Calculated properties

PbSnCd2As2Sb2 (P1) / DFT (LDA) (remark: doubtful: it includes the strain energy of another functional's geometry) / ΔH_mix relative to CdSnAsSb (Cc) and CdPbAsSb (Cc) 0.302 meV per atom